First-principles data

SnSb4Se7 (P-3m1)
functional: r²SCAN+rVV10
bulk modulus: 37 GPa

ZnRuNb6 (I4/mmm)
functional: DFT-r2SCAN
formation energy: -0.08 eV/atom

Ti2MgO4 (P1)
functional: r²SCAN+U
magnetisation: 0.075 T

ordered Mg0.75Zn0.25Pt (I4/mmm)
functional: DFT-r2SCAN
formation energy: -0.85 eV/atom

CuSr2Ge3 (Fmmm)
functional: DFT-r2SCAN
mean interband ε2 from 800 to 2500 nm: 14

CsNb6S8 (P-3)
functional: DFT-r2SCAN
daylight through a 10 nm film: 30 %
width of hyperbolic range: 0.48 eV
mean interband ε2 from 800 to 2500 nm: 5.7

Ag2SnGeS4 (Ama2)
functional: DFT-r2SCAN
density: 4.84 g/cm³

Tl6I5Br (C2/m)
functional: r²SCAN+rVV10 shifted to the HSE06 gap
calculated onset above band gap: 0.09 eV
onset of direct absorption at 10 per μm: 3.48 eV
direct absorption at 589 nm: 0.00 per μm
efficiency of an ideal solar cell 0.5 μm thick by direct absorption: 8.7 %

TiCaBaF7 (P2_1/c)
functional: r²SCAN+U
distance to the next valence band of its spin: 0.00 eV

Ga2NiEr (Cmcm)
functional: DFT-r2SCAN
elastic constant (C11): 194 GPa
elastic constant (C12): 77.8 GPa
elastic constant (C13): 105 GPa
elastic constant (C22): 157 GPa
elastic constant (C23): 48.2 GPa
elastic constant (C33): 176 GPa

Rb3OF (C2/c)
functional: r²SCAN+rVV10
electron effective mass: 0.53 m_e

BaKI3 (Cmcm)
functional: r²SCAN+rVV10
electrons per atom (filled shells, K 3p): 6.0
band centre from the valence band top (filled shells, K 3p): -12.68 eV
electrons per atom (filled shells, Ba 5p): 6.0
band centre from the valence band top (filled shells, Ba 5p): -12.03 eV
electrons per atom (filled shells, I 5p): 5.7
band centre from the valence band top (filled shells, I 5p): -0.93 eV

Au3IrSc4 (P4/mmm)
functional: DFT-r2SCAN
permittivity at 633 nm (ε1): -3.7
permittivity at 633 nm (ε2): 6.2

Ti4Nd2Ba6O17 (P6_3/mmc)
functional: DFT-r2SCAN
electron density of states mass: 3.9 m_e
effective density of conduction states at 300 K: 1.9e+20 per cm³
distance to the next conduction band: 0.00 eV
hole mass: 2.6 m_e
hole density of states mass: 2.7 m_e
effective density of valence states at 300 K: 1.1e+20 per cm³

PdNiSc2Sb2 (Pm)
functional: DFT-r2SCAN
mean Bader charge (Sc): 1.58 e
mean Bader charge (Ni): -0.81 e
mean Bader charge (Pd): -1.15 e
mean Bader charge (Sb): -0.60 e

V4SrNa2O12 (P4/nbm)
functional: DFT-r2SCAN
electron density of states mass: 27 m_e
effective density of conduction states at 300 K: 3.6e+21 per cm³
distance to the next conduction band: 0.00 eV
hole mass: 4.8 m_e
hole density of states mass: 5.1 m_e
effective density of valence states at 300 K: 2.9e+20 per cm³

CaNi4In (F-43m)
functional: DFT-r2SCAN
site moments (Ni): 0.20 μB

IrCa4O6 (R-3c)
functional: DFT-HSE06
calculated band gap: 1.31 eV

TlNpO5C (P6_3/mmc)
functional: r²SCAN+U
mean Bader basin volume (Tl): 28.0 Å³
mean Bader basin volume (Np): 15.7 Å³
mean Bader basin volume (C): 3.3 Å³
mean Bader basin volume (O): 15.0 Å³

TiAg3RbSe4 (P-43m)
functional: r²SCAN+rVV10
field gradient Vzz (Rb): 0.00 ×10²¹ V/m²
field gradient Vzz (Ag): -4.20 ×10²¹ V/m²
field gradient's asymmetry (Ag): 0.00
field gradient Vzz (Ti): 0.00 ×10²¹ V/m²
field gradient Vzz (Se): -9.23 ×10²¹ V/m²
field gradient's asymmetry (Se): 0.00

MgRh2Pt (Imma)
functional: DFT-r2SCAN
interband ε2 (3 eV): 10
interband ε2 (5 eV): 5.8

Pt4TiSc3 (I4/mmm)
functional: DFT-r2SCAN
resistivity times mean free path along worst axis: 10.4 ×10⁻¹⁶ Ω m²

NiSr2Ba6 (Fm-3m)
functional: DFT-r2SCAN
volume: 57.4 Å³/atom

O3-type sodium chromium disulfide (R-3m)
functional: DFT-r2SCAN
mean Bader charge (Na): 0.86 e
mean Bader charge (Cr): 1.43 e
mean Bader charge (S): -1.14 e